Computed values

α-cristobalite SiO2(101) with 4.9 single silanols per nm², band of the O-H stretch of weakly hydrogen-bonded OH bonded to Si (one mode per cell) at the reacting site before the step O-SiMe3* + SiH(NMe2)3 → O-SiH(NMe2)2* + SiMe3(NMe2) (earlier: SiMe3(NMe2) binds at O-H and loses NMe2 as HNMe2), 1.6 nm² cell / rev-vdW-DF2 / mean length of the stretching bonds: 0.981 Å